Calculated properties

Q: What does DFT-PBEsol give for Hf2Zr2Co4ZnCd [C2]?
A: The E$_{form}$ is -0.31 eV atom⁻¹.

Q: What does SCAN give for fluorite-type SnO$_2$?
A: The E$_{form}$ is -1.68 eV atom⁻¹.
As measured, SnO2 (tetragonal, P42/mnm) has a formation enthalpy of -580.7 kJ/mol (298 K).

Task: estimate the DFT (r2SCAN) result for Sr3BiO [Pm-3m].
Answer: E$_{form}$ -1.67 eV atom⁻¹

Task: estimate the r²SCAN+D3(BJ)-ATM result for CaCsH$_2$F [#123].
Answer: E$_{form}$ -1.62 eV atom⁻¹

Task: estimate the DFT (r2SCAN) result for In$_4$Pd$_3$Ir [#123].
Answer: E$_{form}$ -0.46 eV atom⁻¹

Q: What does OFR2 give for InPd$_2$Mg$_3$ [#123]?
A: The E$_{form}$ is -0.51 eV atom⁻¹.

Task: estimate the DFT (r2SCAN) result for Zr$_6$Sr$_5$BaO$_{18}$ [#187].
Answer: E$_{form}$ -3.48 eV atom⁻¹

Task: estimate the hybrid DFT (HSE06) result for Rh$_2$W$_3$Ta [#65] (remark: doubtful: it includes the strain energy of another functional's geometry).
Answer: E$_{form}$ -0.15 eV atom⁻¹

Task: estimate the SevenNet-l3i5 (machine-learned potential) result for AgBTe$_2$ [#122].
Answer: E$_{form}$ 0.15 eV atom⁻¹

Q: What does DFT-PBEsol give for ordered ZnSe$_{0.125}$Te$_{0.875}$ [#156]?
A: The E$_{form}$ is -0.42 eV atom⁻¹.

Q: What does DFT (r2SCAN) give for PdPt$_4$MgSb [#123]?
A: The E$_{form}$ is -0.53 eV atom⁻¹.

Task: estimate the RPA@r²SCAN result for ordered In$_{0.5}$Al$_{0.5}$Si [#123].
Answer: E$_{form}$ 0.38 eV atom⁻¹